At the SCAN+rVV10 level, CsFeI2Br [C2/m] (remark: doubtful: it includes the strain energy of another functional's geometry) shows a ΔH_f of -1.22 eV per atom. At the PBEsol level, Al1 Co3 Sc2 [P63/mmc, #194] shows a ΔH_f of -0.47 eV per atom. According to PBEsol, Ir5 Ru9 [P3m1, #156] has a ΔH_f of -0.01 eV per atom. At the r2SCAN level, Ag3 Cl4 Li1 [I-42m, #121] shows a ΔH_f of -0.95 eV per atom. At the r²SCAN+SOC level, Mg2Hf3ZrIn2 [Fmmm] (remark: doubtful: it includes the strain energy of another functional's geometry) shows a ΔH_f of -0.14 eV per atom. At the r²SCAN+rVV10 level, C3 Mo8 P1 [P422, #89] shows a ΔH_f of 0.10 eV per atom. At the SevenNet-0 (machine-learned potential) level, Ag1 Cr1 Cs2 Cu1 Te4 [Cm, #8] shows a ΔH_f of -0.54 eV per atom. At the PBEsol level, CoIn6Bi2 [P-62m] shows a ΔH_f of 0.05 eV per atom. According to AM05, Al3 Sr2 [Cmcm, #63] (remark: doubtful: it includes the strain energy of another functional's geometry) has a ΔH_f of -0.12 eV per atom. According to PBEsol, Fe2Co3Ni2 [R3m] has a ΔH_f of 0.03 eV per atom. At the WC level, LaAuAl5Ga [P4mm] (remark: doubtful: it includes the strain energy of another functional's geometry) shows a ΔH_f of -0.43 eV per atom. According to LDA, Cu1 Rh1 Se4 [P2/m, #10] (remark: doubtful: it includes the strain energy of another functional's geometry) has a ΔH_f of -0.27 eV per atom. According to PET-MAD-S 1.6+D3(BJ) (machine-learned potential), an ultrathin sheet of F6 In1 Rh1 [C2/m, #12] (1 layer) has a ΔH_f of -2.18 eV per atom. According to PET-OMAD-S (machine-learned potential), C1 Hf6 N6 V1 [I4/mmm, #139] has a ΔH_f of -1.70 eV per atom. At the HSE06 level, Ca2 Mg1 Pd2 [Immm, #71] (remark: doubtful: it includes the strain energy of another functional's geometry) shows a ΔH_f of -0.74 eV per atom. According to HSE06+D3(BJ), Mo1 S5 Se1 Ta2 [Cm, #8] (remark: doubtful: it includes the strain energy of another functional's geometry) has a ΔH_f of -1.12 eV per atom. At the TM level, Al8 Co1 Pt2 Rh3 [Cm, #8] (remark: doubtful: it includes the strain energy of another functional's geometry) shows a ΔH_f of -0.79 eV per atom. At the PBEsol level, Co6 Cr2 Ge3 Mn1 [C2/m, #12] shows a ΔH_f of -0.12 eV per atom. According to MACE-MPA-0 (machine-learned potential), Sc4CuAg5 [Cmmm] has a ΔH_f of -0.27 eV per atom. According to rVV10, Hf1 S8 Zr3 [R-3m, #166] (remark: doubtful: it includes the strain energy of another functional's geometry) has a ΔH_f of -1.67 eV per atom. According to r²SCAN+D3(BJ), Ni2 S3 Ta1 [P21/m, #11] has a ΔH_f of -0.79 eV per atom. According to HSE06, Mo1 Pt3 [P63/mmc, #194] has a ΔH_f of -0.28 eV per atom. According to r2SCAN, Cd1 Mg1 S2 [Pmc21, #26] has a ΔH_f of -1.25 eV per atom. At the HSE06 level, Au2 Co2 Cu4 Ru1 [Immm, #71] (remark: doubtful: it includes the strain energy of another functional's geometry) shows a ΔH_f of 0.06 eV per atom.